Calculated properties

compound  space group  functional  excess enthalpy over a mechanical mixture of Pm-3m MnPt3 and Pm-3m CrPt3 [meV/atom]  G_VRH [GPa]  Hill Young's modulus EH [GPa]  frequency of the highest optical mode at Γ in the computed cell [cm⁻¹]  ν (Hill average)  longitudinal wave velocity of the polycrystalline aggregate [km/s]
cubic CrMn3Pt12  Im-3m  PBEsol  7.286  101.5  268.5  214.5  0.323  4.603